Simulation summary

With DFT-r2SCAN, we obtain for SrSn(PO4)2 [C2/c] a mean Bader basin volume (Sr) of 17.7 Å³, a mean Bader basin volume (Sn) of 9.4 Å³, a mean Bader basin volume (P) of 2.8 Å³ and a mean Bader basin volume (O) of 15.8 Å³.
With DFT-r2SCAN, we obtain for Fe2Ni6Ge [C2/m] a formation energy of -0.1 eV per atom.
Calculations on Y2ScTe3 [Immm] with r²SCAN+rVV10 yield a plasma frequency of 4.78 eV, a rms Fermi velocity of 6.40 ×10⁵ m/s, a resistivity times mean free path of 14.4 ×10⁻¹⁶ Ω m², a lowest plasma frequency of 4.04 eV, a highest plasma frequency of 5.36 eV and a resistivity times mean free path along best axis of 11.8 ×10⁻¹⁶ Ω m².
Calculations on Ca3Cu4Zn2 [C2/m] with DFT-r2SCAN yield an interband ε2 (0.5 eV) of 109, an interband ε2 (0.75 eV) of 51, an interband ε2 (1 eV) of 27, an interband ε2 (1.25 eV) of 16, an interband ε2 (1.5 eV) of 11 and an interband ε2 (2 eV) of 7.1.
Calculations on BaMg2Pb2 [P4/nmm] with DFT-r2SCAN yield an elastic constant (C11) of 59.1 GPa, an elastic constant (C12) of 26.7 GPa, an elastic constant (C13) of 22.7 GPa, an elastic constant (C33) of 65.6 GPa, an elastic constant (C44) of 21.0 GPa and an elastic constant (C66) of 21.3 GPa.
Calculations on MgAg3Au2 [Cmmm] with DFT-r2SCAN yield a reflectance (450 nm) of 71 %, a reflectance (550 nm) of 80 %, a reflectance (633 nm) of 88 % and a reflectance (650 nm) of 88 %.
Calculations on YAuSe2 [P-421m] with DFT-r2SCAN yield a calculated least direct gap with spin-orbit coupling of 0.71 eV.
Calculations on Sc3PdPt2Ga3 [P-62m] with DFT-r2SCAN yield a states at the Fermi level per eV per atom of its element (Sc 3d) of 0.77, a states at the Fermi level per eV per atom of its element (Pd 4d) of 0.20, a states at the Fermi level per eV per atom of its element (Pt 5d) of 0.17, a states at the Fermi level per eV per atom of its element (Ga 4s) of 0.024 and a states at the Fermi level per eV per atom of its element (Ga 4p) of 0.59.